Simulation summary

## Nb11W [Immm], at 5 GPa
HSE results
calculated band gap: 0.0 eV